DFT results

Measurements on Ti3N4 (phase not stated) find an optical gap of 0.93 eV. HSE12 gives Ti3N4 (trititanium tetranitride) (Pnma) a theoretical band gap of 1.3 eV.